DFT results

| formula | space group | case | theory | remark | E_form [eV] |
|---|---|---|---|---|---|
| Cs2F6NaTi | #225 | neutral titanium self-interstitial (Ti(i)), 30-atom cell, chemical potentials of the pure elements | r²SCAN | doubtful: it includes the strain energy of another functional's geometry | 3.91 |